Simulation summary

Task: estimate the r2SCAN+SOC result for Ba2MgAl7 (#115).
Answer: density of states within about 0.4 eV of the Fermi level 0.271 states/eV per atom

Q: What does PBEsol give for WMo2O6 (#136)?
A: The density of states within about 0.4 eV of the Fermi level is 0.354 states/eV per atom, the shear modulus (Hill average) is 147.2 GPa, the Young's modulus (Hill average) is 378.1 GPa, the elastic constant C11 is 434.1 GPa, the elastic constant C12 is 325.8 GPa and the elastic constant C13 is 167.5 GPa.

Q: What does PBEsol give for the point defect Zn_Si in Hf3Si2 (#127) (substituted fraction x = 1/12)?
A: The density of states within about 0.4 eV of the Fermi level is 0.679 states/eV per atom.

Task: estimate the MN15-L result for the point defect Co_Hf (6-fold site) in Hf3Ge2 (#127) (16.7% Co doping).
Answer: density of states within about 0.4 eV of the Fermi level 0.547 states/eV per atom

Q: What does MS-B86bl give for the neutral point defect V_Ca (16-fold site) in Ca3PtZn8 (#166) (simulation box of 48 atoms)?
A: The density of states within about 0.4 eV of the Fermi level is 0.401 states/eV per atom.

Q: What does r²SCAN give for a neutral Al vacancy (site 2 of 2) in Sc5Al3 (P4/mmm) (32-atom cell)?
A: The density of states within about 0.4 eV of the Fermi level is 0.902 states/eV per atom.

Task: estimate the r2SCAN+D3(BJ) result for I substituting for S (site 3 of 3) in Ta4MoS3Se7 (Cm) (1 in 9).
Answer: density of states within about 0.4 eV of the Fermi level 0.507 states/eV per atom

Q: What does PBEsol give for the neutral point defect Vac_V (13-fold site) in V6Ge2P (#157) (simulation box of 27 atoms)?
A: The density of states within about 0.4 eV of the Fermi level is 0.915 states/eV per atom.

Task: estimate the r²SCAN result for the point defect Be_Si in triiron silicide (#225) (substituted fraction x = 1/8).
Answer: density of states within about 0.4 eV of the Fermi level 0.748 states/eV per atom, spin polarisation near the Fermi level -44.04 % and largest spin moment on one atom 2.656 μB

Q: What does r²SCAN give for Ti5VN3 (#65)?
A: The density of states within about 0.4 eV of the Fermi level is 0.514 states/eV per atom.

Q: What does HSE06 give for the point defect Zn_Al (next to 6 Ni) in Pt2Ni2Cu2Al9 (#164) (substituted fraction x = 1/27)?
A: The density of states within about 0.4 eV of the Fermi level is 0.181 states/eV per atom.

Task: estimate the PBEsol result for WNiGe (#62).
Answer: density of states within about 0.4 eV of the Fermi level 0.493 states/eV per atom

Q: What does AM05 give for the point defect W_Mo in ZrNbMo (#74) (25% W doping)?
A: The density of states within about 0.4 eV of the Fermi level is 1.049 states/eV per atom.

Q: What does r2SCAN+SOC give for the neutral point defect V_Cu in CaCu4In (#216) (simulation box of 24 atoms)?
A: The density of states within about 0.4 eV of the Fermi level is 0.429 states/eV per atom.

Task: estimate the HSE06 result for Ta2RhAl3 (#194).
Answer: density of states within about 0.4 eV of the Fermi level 0.458 states/eV per atom

Task: estimate the r²SCAN result for the neutral point defect C_i in Ca3Pt2Ge3 (#11) (simulation box of 32 atoms).
Answer: density of states within about 0.4 eV of the Fermi level 0.442 states/eV per atom